{"formula": "hexagonal ZnTi6Te2", "sg": "P-62m", "case": "(10-10) surface, 18.3 Å film", "xc": "HSE06", "DOS near EF (about ±0.2 eV) [states/eV per atom]": 0.497}
{"formula": "monoclinic Ga2In6As5Sb3", "sg": "Cm", "case": "P_Sb defect (site 2 of 3), 1 in 6", "xc": "r²SCAN", "ΔE_sub [eV]": -0.03}
{"formula": "monoclinic Pb5SSe3Te", "sg": "Cm", "case": "(010) surface, 6.5 Å film", "xc": "LDA", "CBM depth below vacuum [eV]": 4.23}
{"formula": "GeSi6C", "sg": "Pmm2", "case": "Sn substituting for Si (site 1 of 6), 1 in 48", "xc": "r²SCAN", "DOS near EF (about ±0.4 eV) [states/eV per atom]": 0.059}
{"formula": "monoclinic MoTa4SSe9", "sg": "Cm", "case": "Bi_Se defect (site 9 of 9), 1 in 27", "xc": "r²SCAN", "remark": "doubtful: it includes the strain energy of another functional's geometry", "ΔE_sub [eV]": 2.20}
{"formula": "ferroelectric CsH2AsO4", "xc": "vdW-DF2", "me* [m_e]": 0.46}
{"formula": "tetragonal Hg2STe", "sg": "I-42d", "case": "I_S defect, 1 in 8", "xc": "HSE06", "computed HOMO-LUMO energy gap ΔEHL [eV]": 0.000}
{"formula": "rhombohedral BiTlSSe", "sg": "R3m", "case": "Pb_Tl defect, 1 in 7", "xc": "r²SCAN", "unit-cell parameter a [Å]": 4.204, "cell parameter along the c axis [Å]": 22.47, "average bond length at the dopant site (6 nearest neighbors) [Å]": 3.116, "atomic volume change ΔΩ/Ω0 [%]": -0.207}
{"formula": "orthorhombic Ni4Pd2RuFeB4", "sg": "Amm2", "xc": "SevenNet-l3i5 (machine-learned potential)", "formation enthalpy [eV/atom]": -0.16}
{"formula": "rhombohedral InZnPSe", "sg": "R3m", "xc": "PET-MAD-S 1.6 (machine-learned potential)", "shear modulus (VRH average) [GPa]": 28.56, "isotropic Young's modulus in the Voigt–Reuss–Hill (VRH) scheme [GPa]": 74.07, "VRH Poisson's ratio": 0.297, "polycrystalline longitudinal sound velocity [km s⁻¹]": 4.473, "polycrystalline transverse sound velocity [km s⁻¹]": 2.405, "Debye temperature from elastic constants [K]": 275.7}
{"formula": "monoclinic Y4AsPSe2", "sg": "P2/m", "case": "S_P defect, 1 in 4", "xc": "r²SCAN", "unit-cell parameter a [Å]": 7.018, "lattice parameter b [Å]": 4.052, "cell parameter along the c axis [Å]": 7.096, "average bond length at the dopant site (6 nearest neighbors) [Å]": 2.817, "atomic volume change ΔΩ/Ω0 [%]": -0.427}
{"formula": "rhombohedral Ni4MgO8", "sg": "R-3m", "case": "Cl_O defect (3-fold site), 1 in 16", "xc": "optPBE-vdW", "remark": "not the ground state", "total spin moment per cell [μB]": 5, "largest on-site spin moment [μB]": 1.536}
{"formula": "tetragonal Pd4RhY5", "sg": "P4/mmm", "case": "(110) surface, 7.3 Å film", "xc": "r²SCAN", "DOS near EF (about ±0.2 eV) [states/eV per atom]": 0.607}
{"formula": "Nb2SSe3", "sg": "P-6m2", "xc": "r2SCAN+D3(BJ)", "unit-cell parameter a [Å]": 3.425, "cell parameter along the c axis [Å]": 25.46}
{"formula": "MgNiO3", "sg": "R-3", "case": "(0001) surface, 9.0 Å film", "xc": "PBEsol", "CBM depth below vacuum [eV]": 6.23}
{"formula": "tetragonal NiRh5Mg2B2", "sg": "P4/mbm", "case": "neutral Mg_Ni defect, 40-atom cell", "xc": "LDA", "DOS near EF (about ±0.4 eV) [states/eV per atom]": 0.618, "spin polarisation of the electronic states near the Fermi level [%]": -13.29, "total spin moment per cell [μB]": 2.06, "largest on-site spin moment [μB]": 0.606}